Computed values

Crystal & Symmetry & System & Theory & Remark & Result \\
\hline
hexagonal Ru (elemental ruthenium) & P6$_{3}$/mmc & Os substituting for Ru at the I2 intrinsic stacking fault on (0001) & PBEsol on r²SCAN geometries & not checked against measurements & segregation energy at the site closest to the fault plane (negative = bound) 0.015 eV; minimum segregation energy among sites near the fault, negative if attractive -0.006 eV \\
bare TiN(100) & - & reaction MoCl5 → MoCl4* + Cl* (dissociative adsorption), 1.16 nm² cell & rev-vdW-DF2//r²SCAN+rVV10 & r2SCAN+rVV10 missed its lab check on barriers; its electronic state is in doubt & energy barrier measured from the adsorbed state 0.87 eV; TS energy vs. separated reactants -4.83 eV; activation energy for the back reaction 1.14 eV \\
amorphous InGaZnO4 of low density (5.53 g/cm³) & - & Ga atom (neighbours O at 1.79, 1.82, 1.88 and 1.90 Å; nearest metal In at 2.96 Å; 3.01 Å from the defect) at interstitial H (charge +1; as a hydroxyl; nearest metals In at 2.6 Å, Ga at 2.6 Å, In at 3.0 Å, Ga at 3.0 Å and Zn at 3.5 Å) & r²SCAN ΔSCF & not checked against measurements; a learned potential made the glass; includes a lasting rearrangement of the glass; without the cell's charged background, about 0.2 eV higher per unit of positive charge & ΔE$_{B}$(Ga 2p) with respect to the pristine-film Ga average -0.13 eV \\
β-Si3N4(0001) with 6.0 NH2 and 6.0 NH per nm² & - & C atom (bonded to 3 F and C; C-F 1.34 to 1.35 Å, C-C 1.53 Å) of intact adsorbed hexafluoroacetylacetone (enol), coverage 0.67 per nm² & PBEsol ΔSCF on r²SCAN+rVV10 geometries & its lab check passed, but had no case like this; at best metastable, as a reacted form is lower; less sure, as electrons probably drifted into a level that the hole pulls down & C 1s core-level binding energy (CLBE, from the surface's pre-adsorption vacuum level, aligned to one measured peak) 295.40 eV \\
tetragonal Ta$_{5}$Sb$_{4}$ & I4/m & structure optimized with r2SCAN & HSE06 + Boltzmann transport with a constant mean free path & the same calculation in r2SCAN missed its lab check; a component's sign depends on the scattering that is assumed & ordinary Hall coefficient for B ∥ a and ω$_{cτ}$ ≪ 1 at 295 K (R$_{H}$ < 0 for electrons) 0.659 ×10⁻¹⁰ m³/C; ordinary weak-field Hall coefficient at 295 K with the field along the c axis (negative for electron-like carriers) -16.1 ×10⁻¹⁰ m³/C; direction-averaged ordinary low-field Hall coefficient R$_{H}$ at 295 K (negative for electrons) -4.93 ×10⁻¹⁰ m³/C \\
wurtzite GaN with Lu on 8.33% of the cation sites & - & (0001) film at -2% biaxial strain, one quasi-random Ga44Lu4N48 cell & DFT (LDA) & not checked against measurements & v$_{L}$ along c at constant D 7.56 km s⁻¹ \\
tetragonal (P42/nmc) Hf0.5Zr0.5O2 with In on 3.12% of the cation sites and Ta on 3.12% of the cation sites & - & stress-free, one quasi-random Hf15Zr15InTaO64 cell & HSE06 on r²SCAN+rVV10 geometries & not checked against measurements & calculated band gap (counting any defect levels) 5.6 eV \\
SiO$_{2}$(101) (α-cristobalite, single SiOH: 4.9 nm⁻²) & - & O atom (in a molecule with no bond to the surface; bonded to C; accepting 2 H bonds from O) of intact adsorbed MeCHO, adsorbed at an areal density of 0.61/nm² & r²SCAN ΔSCF on r²SCAN+rVV10 geometries & its lab check passed, but had no case like this; at best metastable, as a reacted form is lower; less sure, as electrons probably drifted into a level that the hole pulls down & O 1s core-level binding energy (CLBE, from the surface's pre-adsorption vacuum level, aligned to one measured peak) 538.90 eV; O 1s BE shift from the substrate signal 0.93 eV; final-state component of the O 1s CLS (referenced to the substrate line) 0.08 eV \\
orthorhombic Re$_{3}$B & Cmcm & geometry optimized at the r²SCAN level, axis convention a < c < b & r²SCAN + Boltzmann transport with a constant relaxation time & this method missed its lab check on Hall coefficients for a constant mean free path; so anisotropic that a polycrystal's value can lie far from the mean & ordinary Hall coefficient for B ∥ a and ω$_{cτ}$ ≪ 1 at 295 K (R$_{H}$ < 0 for electrons) -1.63 ×10⁻¹⁰ m³/C; ordinary low-field Hall coefficient R$_{H}$ for B ∥ b at 295 K (negative for electrons) -0.754 ×10⁻¹⁰ m³/C; ordinary weak-field Hall coefficient at 295 K with the field along the c axis (negative for electron-like carriers) -0.808 ×10⁻¹⁰ m³/C; direction-averaged ordinary low-field Hall coefficient R$_{H}$ at 295 K (negative for electrons) -1.06 ×10⁻¹⁰ m³/C \\
N-substituted O site in an a-SiO$_{2}$ stack with Ru(0001) electrodes on both sides and 1.1 more O per square nanometre & - & amorphous SiO$_{2}$ region, 6.9 Å away from the last atomic plane of the electrode at interface 1, bonded to 2×Si, 10.5×10¹³ cm⁻² & hybrid DFT (HSE06) & one site in one model; includes a false magnetism of the electrode; a level is partly filled, so the charge isn't a whole one & ΔN$_{Bader}$ of the electrode due to the defect (positive for electrons gained) -0.45; q$_{B}$(N), the net Bader charge -2.17 e \\
Si(100)-(2×1) surface with every surface dimer terminated by one Cl per atom & - & etch step (*Ge)2(*SiCl)SiCl → the surface without it + SiCl2(g) (SiCl2 leaving, with its neighbour's Cl; Ge in place of two of the site's Si neighbours), 1.18 nm² surface cell & HSE06-D3(BJ)//r²SCAN+rVV10 & r2SCAN+rVV10 missed its lab check on desorption; for the first to leave a perfect terrace & E$_{rxn}$ to the isolated products 5.46 eV; desorption energy (E$_{des}$) of the gas-phase product 0.77 eV \\
amorphous In-Ga-Zn oxide (In:Ga:Zn = 3:1:2) & - & O atom (of a hydroxyl; neighbours Zn at 2.02 Å (which has 4 O), In at 2.13 Å (5 O), In at 2.38 Å (5 O); H at 0.970 Å; 0.97 Å from the defect) at interstitial H (charge +1; as a hydroxyl; nearest metals Zn at 2.5 Å, In at 2.5 Å, Zn at 2.7 Å, In at 2.8 Å and Ga at 3.5 Å) & r²SCAN with half a core hole & such values missed their lab check; a learned potential made the glass; includes a lasting rearrangement of the glass & O K-edge XAS onset shift vs. the same atom in the defect-free structure 1.87 eV; shift in the center of gravity of the O K-edge absorption relative to the same atom without the defect 1.26 eV \\
bare Co(0001) slab & - & F atom (in F5Mo; bonded to Mo, and to Co of the surface; F-Mo 1.94 Å, F-surface Co 2.10 Å; one of 2 alike) of reacted MoF6 (split into F5Mo (on Co) and F (on Co)), adsorbed at an areal density of 1.19/nm² & r²SCAN ΔSCF on r²SCAN+rVV10 geometries & its lab check passed, but had no case like this; other products may be lower & BE(F 1s) relative to the Fermi edge with single-line experimental calibration 684.04 eV \\
added nitrogen atom in amorphous Ta$_{36}$Si$_{14}$N$_{50}$ & - & in one cell, at the most stable site, with nearby atoms Si 1.76, Ta 2.03, Ta 2.10, Ta 2.25 Å away & DFT (r2SCAN) & a learned potential made the glass & vibrational frequency ν$_{min}$ of N (lowest of 3 modes, fixed host) 402 1/cm; ν$_{2}$ of N (fixed host, ν$_{1}$ ≤ ν$_{2}$ ≤ ν$_{3}$) 577 1/cm; frequency of the highest of three localized N vibrations with the host held fixed 736 1/cm \\
gaseous PdO2 & - & name: palladium dioxide & ωB97M-V//ωB97X-D3(BJ) & a ground state's spin is unsure; spin-contaminated & palladium 4d content of the orbital containing the added electron in the relaxed negative ion 46 %; oxygen 2p content of the orbital containing the added electron in the relaxed negative ion 24 %; palladium 5s content of the orbital containing the added electron in the relaxed negative ion 14 %; weight of the relaxed anion's excess-electron orbital outside the span of the occupied free-atom shells 15 %; r.m.s. radius of the attached electron's orbital in the geometry-optimised anion 1.5 Å \\
amorphous In-Ga-Zn-O (In:Ga:Zn = 2:1:2) & - & O atom (bonded to 1 Ga and 2 Zn at 1.82 to 1.95 Å), sample 2, generated by quenching, no defect introduced & LAK on r²SCAN geometries & such values missed their lab check; a learned potential made the glass & C_Q (e²qQ/h) of ¹⁷O 4.58 MHz \\
C$_{2}$H$_{6}$/NiAl(110) with mixed Al/Ni termination & - & - & r²SCAN+rVV10//rev-vdW-DF2 & the same calculation in rev-vdW-DF2 missed its lab check on binding energies & adsorption free energy in the harmonic approximation at 200 °C and 10 Pa 0.73 eV; adsorption free energy in the harmonic approximation at 300 °C and 10 Pa 0.92 eV; adsorption free energy in the harmonic approximation at 400 °C and 10 Pa 1.09 eV \\
bare Cu(100) slab & - & surface Cu atom (bonded to 8 Cu, and to O of the adsorbate; 0.1 Å above the adsorbate-free surface's top heavy atom) beside intact adsorbed EtOH, adsorbed at an areal density of 0.99/nm² & RPBE ΔSCF on r²SCAN+rVV10 geometries & - & BE(Cu 2p3/2) relative to the Fermi edge with single-line experimental calibration 932.33 eV; Cu 2p3/2 BE shift from the substrate signal -0.48 eV \\
H$_{2}$O on clean Al(111) & - & adsorbed without dissociation, 0.91/nm² & rev-vdW-DF2 & the same calculation in r2SCAN+rVV10 missed its lab check & adsorption energy (negative if bound) -0.37 eV \\
one Sc atom on free-standing monolayer 1T-ZrS2 with one S vacancy in the upper face & - & where it lands from above & r²SCAN+rVV10 & this method missed its lab check & z coordinate relative to the sheet's mid-plane 2.37 Å \\
gaseous ZrCl(NH2)3 & - & name: triamidochlorozirconium & ωB97X-D3(BJ) & - & ZPVE 2.054 eV \\
gas-phase reaction Ru(acac)2(CO)2 → Ru(acac)(CO)2 + acac & - & acac: acetylacetonate & PBE0-D3(BJ) & not checked against measurements & molar reaction enthalpy at 298 K 295.5 kJ mol⁻¹; entropy change of the reaction at 298 K and 1 bar 227 J/(mol K) \\
SiF$_{2}$I$_{2}$ adsorbate on IrSi(011) with Si termination, indexed with axes b < a < c & - & - & rev-vdW-DF2 & this method missed its lab check on binding energies & adsorption free energy in the harmonic approximation at 200 °C and 10 Pa 0.68 eV; adsorption free energy in the harmonic approximation at 300 °C and 10 Pa 0.94 eV; adsorption free energy in the harmonic approximation at 400 °C and 10 Pa 1.20 eV \\
Sc + Sr system (two neutral atoms in free space) & - & lowest state found, impact parameter b = 0, vs. E$_{cm}$ & scalar-relativistic r²SCAN & not checked against measurements & distance of closest approach at 1000 eV 0.560 Å; distance of closest approach at 3000 eV 0.3856 Å \\
I_Mo defect 4.6 Å beneath the Si-terminated hexagonal MoSi$_{2}$(10-11) surface & - & - & rev-vdW-DF2 & metastable, as a structure with a displaced host atom lies lower & h_I above the clean-surface top atomic plane -3.88 Å; I offset from the lattice site 0.75 Å; nearest-neighbor I–Si distance 2.54 Å; nearest-neighbor I–Mo distance 2.74 Å; Bader charge of the iodine atom -0.42 e; largest shift in a host atom's position 0.73 Å \\
clean GaN (10-10) facet & - & reaction Mg(C5H5)2(g) → MgC5H5* + C5H5* (dissociative adsorption; MgC5H5 goes to the N atom and C5H5 to the Ga atom) at two bonded surface atoms (bare Ga and bare N), 1.32 nm² surface cell & r²SCAN+rVV10 & not checked against measurements & ΔE$_{rxn}$ from the separated reactants to the product, at the most favourable site found -1.05 eV \\
W3CoB3 & Cmcm & r2SCAN structure, axes a < b < c & r²SCAN + spin-orbit coupling + Boltzmann transport with a constant mean free path & the same calculation in r2SCAN missed its lab check; the mean Hall coefficient's sign depends on the scattering that is assumed & ordinary Hall coefficient for B ∥ a and ω$_{cτ}$ ≪ 1 at 295 K (R$_{H}$ < 0 for electrons) 6.12 ×10⁻¹⁰ m³/C; ordinary low-field Hall coefficient R$_{H}$ for B ∥ b at 295 K (negative for electrons) 3.07 ×10⁻¹⁰ m³/C; ordinary weak-field Hall coefficient at 295 K with the field along the c axis (negative for electron-like carriers) 1.92 ×10⁻¹⁰ m³/C; direction-averaged ordinary low-field Hall coefficient R$_{H}$ at 295 K (negative for electrons) 3.71 ×10⁻¹⁰ m³/C \\
cubic Ag (metallic silver) & Fm-3m & Ag-vacancy-assisted migration of Ag-site Ru, path: the lowest for long-range travel & DFT (r2SCAN) & a rival form or path lies close; the same calculation in PBEsol missed its lab check & lowest principal value of the migration dipole tensor, P$_{saddle}$ − ⟨P$_{ground}$⟩ with the ground state averaged over its orientations (positive when it dilates the lattice) -0.2 eV; middle eigenvalue of ΔP = P$_{saddle}$ − ⟨P$_{ground}$ state⟩, with ⟨ ⟩ the average over orientations (positive for lattice expansion) 0.2 eV; highest principal value of the activation elastic dipole tensor (saddle point minus orientation-averaged ground state, positive for expansion) 6.9 eV \\
amorphous In-Ga-Zn-O (In:Ga:Zn = 2:2:1) & - & O atom (bonded to 1 In and 2 Ga; 3.78 Å from the defect) at interstitial H (charge -1; as H on metal; nearest metals In at 2.0 Å, Ga at 2.1 Å, In at 2.2 Å, Ga at 2.6 Å and Ga at 3.0 Å) & DFT (r2SCAN) & not checked against measurements; a learned potential made the glass; usually not the lowest form at this charge; without the cell's charged background, about 0.2 eV higher per unit of positive charge; with the core hole its sign may differ & initial-state contribution to the O 1s binding energy shift from the average over O atoms in the defect-free film -0.47 eV; initial-state ΔBE(O 1s) vs. the same atom without the defect -0.10 eV \\
addition reaction WO$_{2}$Cl$_{2}$ + HCl → WO(OH)Cl$_{3}$ in the gas phase & - & - & transition-state theory with Eckart tunneling on PW6B95-D3(BJ)//ωB97X-D3(BJ) & not checked against measurements; part of the path wasn't followed, so the barrier may be higher; may be far slower at low pressure & log₁₀ of the rate coefficient in cm³ molecule⁻¹ s⁻¹ at 100 °C in the high-pressure limit -18.6; log₁₀ of the rate coefficient in cm³ molecule⁻¹ s⁻¹ at 200 °C in the high-pressure limit -17.5; log₁₀ of the rate coefficient in cm³ molecule⁻¹ s⁻¹ at 300 °C in the high-pressure limit -16.8; log₁₀ of the rate coefficient in cm³ molecule⁻¹ s⁻¹ at 400 °C in the high-pressure limit -16.2 \\
dangling bond on a Ga atom back-bonded to two As and one O, near the interface between Al$_{2}$O$_{3}$ and In$_{0.5}$Ga$_{0.5}$As(001) terminated by cations & - & 0.5 Å into the In0.5Ga0.5As from interface 1, the upper cation-terminated (001) face of In0.5Ga0.5As against Al2O3, total charge 0, reaction: Ga• + H2O → Ga-OH + H & r²SCAN+rVV10 & one path at one site in one model; the released atom ends up bonded, not free; the reactants have a lower arrangement; not checked against measurements & initial-state energy on the reaction path, measured from the bare neutral dangling bond and isolated H$_{2}$O -0.73 eV \\
an O vacancy near the interface of amorphous Al2O3 on amorphous InGa3Zn2O8 & - & 0.8 Å into the amorphous InGa3Zn2O8 from interface 2, total charge +2, reaction: H in the O vacancy + H on a nearby anion → the vacancy + H2 & r²SCAN + transition-state theory with a kT/h prefactor & one path at one site in one model; the reactants have a lower arrangement; not checked against measurements & log10(k$_{f}$/s⁻¹) with zero-point energy correction at 125 °C 6.7; log10(k$_{f}$/s⁻¹) with zero-point energy correction at 400 °C 9.5 \\